Calculated properties

* Sc2HfCu (P4/mmm), (110) facet, 8.9 Å thick layer: PET-OMAD-S (machine-learned potential) surface formation energy 1.3 J m-2
* MoPt4 (I4/m), (100) surface, 15.5 Å film: r2SCAN+SOC workfunction 5.2 eV
* Zr2VCo2Cu (C2/m): optB88-vdW cell volume per atom 15 Å3/atom
* CaMg2S3 (Immm), (010) facet, 5.4 Å thick layer: SCAN+rVV10 ionization potential (IP) 5.6 eV